Calculated properties

TiBO3 in C2/c, no. 15 by a search for other structures (r²SCAN+U, from learned potentials' guesses) -> ΔE from this crystal to the lowest-energy alternative found by structure search 16 meV atom⁻¹
LaInSb2 in P2_1/m, no. 11 by a search for other structures (r²SCAN+rVV10, from learned potentials' guesses) -> ΔE from this crystal to the lowest-energy alternative found by structure search 8 meV atom⁻¹
(PH2F2)(BF4) in P1, no. 1 by a search for other structures (r²SCAN+rVV10, from learned potentials' guesses) -> ΔE from this crystal to the lowest-energy alternative found by structure search -33 meV atom⁻¹
MoRe4N3 in P-6m2, no. 187 by a search for other structures (r²SCAN, from learned potentials' guesses) -> ΔE from this crystal to the lowest-energy alternative found by structure search -53 meV atom⁻¹
BaCdPbP2 in R-3m, no. 166 by a search for other structures (r²SCAN, from learned potentials' guesses) -> ΔE from this crystal to the lowest-energy alternative found by structure search 57 meV atom⁻¹
BeTi(BO3)2 in R-3, no. 148 by a search for other structures (r²SCAN, from learned potentials' guesses) -> ΔE from this crystal to the lowest-energy alternative found by structure search -135 meV atom⁻¹